Simulation summary

Compound & Symmetry & Case & Theory & Remark & Formation enthalpy [eV] \\
\hline
trigonal Ga2Al4As3Sb3 & #156 & neutral Ga on the As site (GaAs) (next to 1 Al and 3 Ga), 48 atoms per supercell, pure elements as reference & HSE06 & doubtful: it includes the strain energy of another functional's geometry & 2.58 \\